Calculations on monoclinic Cd5Be3S7Te [Cm, #8] (under uniaxial strain of -2% in the [010] direction) with PBEsol yield a theoretical direct band gap of 1.219 eV. With HSE06+D3(BJ), we obtain for rhombohedral ZrSeHBr [R3m, #160] a theoretical direct band gap of 2.745 eV. With r²SCAN, we obtain for monoclinic MgHgS2 [C2/c, #15] a theoretical direct band gap of 2.382 eV. Calculations on triclinic Cu2Ga4S6IBr [P1, #1] with MN15 yield a theoretical direct band gap of 4.120 eV.